Simulation summary

- LuNbO4 (C2/m): hybrid DFT (HSE06) formation enthalpy -3.21 eV per atom
- Cr5S8 (C2/m), O_S (site 2 of 3), 1 of 16 replaced: DFT (PBEsol) (remark: not the ground state) electronic density of states near the Fermi level (within about 0.4 eV) 0.466 states/eV per atom, degree of spin polarisation around EF 67.34 %, net spin magnetisation per cell 27.87 μB, largest atomic spin magnetic moment 2.743 μB
- Ti2TaRu6Al3(10-10) (P-3m1), film thickness 11.1 Å: r2SCAN+SOC electronic density of states near the Fermi level (within about 0.2 eV) 0.433 states/eV per atom
- RuCo4Si5 (P4/mmm): DFT (PBEsol) electronic density of states near the Fermi level (within about 0.2 eV) 0.627 states/eV per atom, polycrystalline shear modulus in the Voigt-Reuss-Hill approximation 71.67 GPa, modulus of elasticity (Hill average) 195.9 GPa, elastic stiffness coefficient c11 323.9 GPa, elastic stiffness coefficient c12 232.7 GPa, elastic stiffness coefficient c13 170.8 GPa
- Sr2MgBiP (Cmc21): rMGGAC calculated electronic band gap 1.13 eV
- SrBiAs(001) (Cmcm), film thickness 6.5 Å: DFT (PBEsol) surface energy γ 0.64 J/m²
- Ag4Zn4InGa3 (P3m1): PET-MAD-S 1.6 (machine-learned potential) formation enthalpy 0.03 eV per atom
- ScSbO4 (C2/c), N substituting for O (next to 2 Sb and 1 Sc), 1 in 16: DFT (r2SCAN) calculated largest spacing between adjacent energy levels near the Fermi level 1.648 eV, calculated E_LUMO − E_HOMO 1.648 eV
- Mg3MnO4(100) (I4/mmm), film thickness 10.6 Å: hybrid DFT (HSE06) (remark: not the ground state) calculated electronic band gap 1.62 eV
- VRhSb (F-43m), v_Rh^×, 24-atom cell, μi = μi(pure element): PET-OMat-S (machine-learned potential) E_form 2.18 eV
- Sr3Cu2In4 (C2/m), (110) surface, 4.3 Å film: DFT (PBEsol) surface energy γ 0.74 J/m²
- K2BF6(010) (Cm), film thickness 7.8 Å: hybrid DFT (HSE06) calculated electronic band gap 0.00 eV